Simulation summary

clean Co(0001) single-crystal surface, ordered monolayer of the phosphonic acid C11H25O3P (R-PO(OH)2 → RPO3H* + ½ H2, R = undecyl), molecules packed at 4.76 per nm², 1 to a cell / BEEF-vdW on rev-vdW-DF2 geometries (remark: not checked against measurements; uncertain by about 0.2 μB) / adsorption-induced change in the spin magnetic moment of the ferromagnetic slab: 0.0 μB per molecule